Calculated properties

SCAN+rVV10 gives AgAlTiSe4 [I-4] (on the lattice of AgAlSnSe4) a hole mass (harmonic mean over directions) of 1.167 m_e.
PBEsol+SOC gives LaCuF6 [R-3m] (remark: doubtful) a hole mass (harmonic mean over directions) of 1.504 m_e.
r²SCAN gives gallium tantalate (GaTaO4) [Imm2] a hole mass (harmonic mean over directions) of 2.477 m_e and an energy relative to the Cmmm order of 33.36 meV/atom.
PBEsol gives zinc telluride (ZnTe) [P6_422] (-1.2% biaxial strain in the (11-20) plane) a hole mass (harmonic mean over directions) of 0.099 m_e, an energy relative to the unstrained cell of 2.559 meV/atom and a mean in-plane stress, positive in tension of -1.270 GPa. When unstrained ZnTe (zinc blende, F-43m) is measured, the hole mass is 0.6 m_e (single value).
r²SCAN predicts that KCO2H [Cmcm] (-2% biaxial strain in the (100) plane) (remark: doubtful) has a hole mass (harmonic mean over directions) of 3.055 m_e.
GLLB-SC gives MgPbP2 [I-42d] (+0.8% uniaxial strain along [001]) a hole mass (harmonic mean over directions) of 0.247 m_e.
SOGGA11 predicts that C10H12P2O4 [P-1] (remark: doubtful) has a hole mass (harmonic mean over directions) of 2.788 m_e.
PBEsol+D3(BJ) gives Al4GaNP4 [Imm2] a hole mass (harmonic mean over directions) of 0.441 m_e.